- (B, Y)-codoped w-AlN with B on 8.33% and Y on 8.33% of cation sites, 0 GPa, Al40B4Y4N48 quasirandom supercell, single configuration: HSE06 hybrid DFT (remark: the same calculation in r2SCAN+rVV10 missed its lab check) ε∞ (E ⊥ c) 4.46, ε_∞,∥ 4.56
- (Sr, Zr)-codoped w-AlN with Sr on 12.5% and Zr on 12.5% of cation sites, 0 GPa, Al36Sr6Zr6N48 quasirandom supercell, single configuration: DFT-LDA (remark: the same calculation in r2SCAN+rVV10 missed its lab check) ε∞ (E ⊥ c) 5.51, ε_∞,∥ 5.70
- wurtzite Al0.75Sc0.25N with In on 16.7% of the cation sites, stress-free, one quasi-random Al28Sc12In8N48 cell: DFT-LDA (remark: the same calculation in r2SCAN+rVV10 missed its lab check) ε∞ (E ⊥ c) 5.52, ε_∞,∥ 5.80
- wurtzite AlN with Lu on 33.3% of the cation sites, (0001) film at +3% biaxial strain, one quasi-random Al32Lu16N48 cell: DFT-LDA (remark: the same calculation in r2SCAN+rVV10 missed its lab check) ε∞ (E ⊥ c) 5.48, ε_∞,∥ 5.77
- wurtzite Al0.67Sc0.33N with Ti on 18.8% of the cation sites and compensating vacancies on 6.25% of the cation sites, stress-free, one quasi-random Al20Sc16Ti9N48 cell: r2SCAN meta-GGA (remark: the same calculation in r2SCAN+rVV10 missed its lab check) ε∞ (E ⊥ c) 6.00, ε_∞,∥ 6.62
- (Ca, Hf)-codoped w-AlN with Ca on 16.7% and Hf on 16.7% of cation sites, (0001) layer biaxially strained by +1%, one Al32Ca8Hf8N48 quasirandom cell, no configurational averaging: GGA-PBEsol (remark: the same calculation in r2SCAN+rVV10 missed its lab check) ε∞ (E ⊥ c) 5.43, ε_∞,∥ 5.67
- wurtzite GaN with compensating vacancies on 4.17% of the cation sites and compensating vacancies on 4.17% of the N sites, stress-free, Ga46N46 cell: GGA-PBEsol (remark: the same calculation in r2SCAN+rVV10 missed its lab check) ε∞ (E ⊥ c) 6.15, ε_∞,∥ 6.18
- wz-GaN with Ge and compensating vacancies on 18.8% and 6.25% of the cation lattice sites, respectively, 0 GPa, Ga36Ge9N48 quasirandom supercell, single configuration: DFT-LDA (remark: the same calculation in r2SCAN+rVV10 missed its lab check) ε∞ (E ⊥ c) 5.66, ε_∞,∥ 5.81
- wurtzite GaN with Mg on 25% of the cation sites and Ta on 12.5% of the cation sites, stress-free, one quasi-random Ga30Mg12Ta6N48 cell: GGA-PBEsol (remark: the same calculation in r2SCAN+rVV10 missed its lab check) ε∞ (E ⊥ c) 6.04, ε_∞,∥ 6.31
- (Zn, Si)-codoped w-AlN with Zn on 16.7% and Si on 16.7% of cation sites, (0001) layer biaxially strained by +3%, one Al32Zn8Si8N48 quasirandom cell, no configurational averaging: DFT-LDA (remark: the same calculation in r2SCAN+rVV10 missed its lab check) ε∞ (E ⊥ c) 4.86, ε_∞,∥ 5.00
- (Mg, Nb)-codoped w-GaN with Mg on 33.3% and Nb on 16.7% of cation sites, 0 GPa, Ga24Mg16Nb8N48 quasirandom supercell, single configuration: HSE06 hybrid DFT (remark: the same calculation in r2SCAN+rVV10 missed its lab check) ε∞ (E ⊥ c) 5.38, ε_∞,∥ 5.59
- w-AlN:Sc with Sc at 27.1% of cation sites, (0001) layer biaxially strained by -1%, one Al35Sc13N48 quasirandom cell, no configurational averaging: DFT-LDA (remark: the same calculation in r2SCAN+rVV10 missed its lab check) ε∞ (E ⊥ c) 5.19, ε_∞,∥ 5.44
- w-AlN:Sc with Sc at 27.1% of cation sites, 0 GPa, Al35Sc13N48 quasirandom supercell, single configuration: r2SCAN meta-GGA (remark: the same calculation in r2SCAN+rVV10 missed its lab check) ε∞ (E ⊥ c) 4.82, ε_∞,∥ 5.03
- w-ZnO:Ca with Ca at 41.7% of cation sites, 0 GPa, Zn28Ca20O48 quasirandom supercell, single configuration: DFT-LDA (remark: the same calculation in r2SCAN+rVV10 missed its lab check) ε∞ (E ⊥ c) 4.09, ε_∞,∥ 4.08
- wurtzite AlN with Zn on 8.33% of the cation sites and Ti on 8.33% of the cation sites, (0001) film at +2% biaxial strain, one quasi-random Al40Zn4Ti4N48 cell: DFT-LDA (remark: the same calculation in r2SCAN+rVV10 missed its lab check) ε∞ (E ⊥ c) 5.10, ε_∞,∥ 5.56
- w-AlN:Sc with Sc at 29.2% of cation sites, 0 GPa, Al34Sc14N48 quasirandom supercell, single configuration: GGA-PBEsol (remark: the same calculation in r2SCAN+rVV10 missed its lab check) ε∞ (E ⊥ c) 5.30, ε_∞,∥ 5.59
- Zn,O-codoped wurtzite Al0.75Sc0.25N with 4.17% of the cation sites occupied by Zn and 4.17% of the anion sites by O, 0 GPa, Al34Sc12Zn2N46O2 quasirandom supercell, single configuration: r2SCAN meta-GGA (remark: the same calculation in r2SCAN+rVV10 missed its lab check) ε∞ (E ⊥ c) 4.77, ε_∞,∥ 4.97
- wurtzite AlN with a B cation site fraction of 16.7% and every dopant column along c fully occupied, Al40B8N48 supercell, zero stress: r2SCAN meta-GGA (remark: the same calculation in r2SCAN+rVV10 missed its lab check) ε∞ (E ⊥ c) 4.31, ε_∞,∥ 4.48
- wurtzite AlN with an Y cation site fraction of 8.33% and every dopant column along c fully occupied, Al44Y4N48 supercell, zero stress: r²SCAN+rVV10 (remark: this method missed its lab check) ε∞ (E ⊥ c) 4.48, ε_∞,∥ 4.57
- wurtzite AlN with Zn on 25% of the cation sites and Sn on 25% of the cation sites, stress-free, one quasi-random Al24Zn12Sn12N48 cell: DFT-LDA (remark: the same calculation in r2SCAN+rVV10 missed its lab check) ε∞ (E ⊥ c) 6.09, ε_∞,∥ 6.44
- w-AlN:B with B at 4.17% of cation sites, (0001) layer biaxially strained by -3%, one Al46B2N48 quasirandom cell, no configurational averaging: GGA-PBEsol (remark: the same calculation in r2SCAN+rVV10 missed its lab check) ε∞ (E ⊥ c) 4.51, ε_∞,∥ 4.82
- (Sr, Zr)-codoped w-AlN with Sr on 4.17% and Zr on 4.17% of cation sites, 0 GPa, Al44Sr2Zr2N48 quasirandom supercell, single configuration: HSE06 hybrid DFT (remark: the same calculation in r2SCAN+rVV10 missed its lab check) ε∞ (E ⊥ c) 4.37, ε_∞,∥ 4.55
- (Na, Sc)-codoped w-ZnO with Na on 4.17% and Sc on 4.17% of cation sites, 0 GPa, Zn44Na2Sc2O48 quasirandom supercell, single configuration: HSE06 hybrid DFT (remark: the same calculation in r2SCAN+rVV10 missed its lab check) ε∞ (E ⊥ c) 3.64, ε_∞,∥ 3.70
- (Zn, Hf)-codoped w-AlN with Zn on 4.17% and Hf on 4.17% of cation sites, 0 GPa, Al44Zn2Hf2N48 quasirandom supercell, single configuration: GGA-PBEsol (remark: the same calculation in r2SCAN+rVV10 missed its lab check) ε∞ (E ⊥ c) 4.76, ε_∞,∥ 5.03